Computed values

compound & symmetry & case & theory & result \\
\hline
Mg₂GeTe₄ & I-42m & - & r2SCAN meta-GGA & enthalpy of formation -0.6 eV per atom \\
FeNiB2 & Pmc21 & - & r2SCAN meta-GGA & bulk modulus K 255 GPa \\
(100) La₆Ni₆P₁₆S surface & I-43m & no spin & r2SCAN meta-GGA & surface energy 1.1 J/m^2 \\
Cu2Ag2Sn & R-3m & - & vdW-DF-cx & V/N 16 Å³/atom \\